Compound  Symmetry  Theory  Result
SrRhBi2  P4/nmm, tetragonal  r2SCAN+rVV10  mean Bader atomic volume of strontium 19.5 Å3; mean Bader atomic volume of rhodium 21.9 Å3; mean Bader atomic volume of bismuth 34.6 Å3
Li2(UO2)3(P2O7)2  P-1  DFT (r2SCAN)  mean Bader atomic volume of lithium 3.5 Å3; mean Bader atomic volume of uranium 14.9 Å3; mean Bader atomic volume of phosphorus 2.8 Å3; mean Bader atomic volume of oxygen 16.6 Å3
Pu2Cl3F2  C2/m  r2SCAN+U  mean Bader atomic volume of plutonium 21.1 Å3; mean Bader atomic volume of chlorine 30.6 Å3; mean Bader atomic volume of fluorine 13.8 Å3
Y6Ru5Zn  Immm, orthorhombic  DFT (r2SCAN)  mean Bader atomic volume of yttrium 14.8 Å3; mean Bader atomic volume of ruthenium 25.8 Å3; mean Bader atomic volume of zinc 21.8 Å3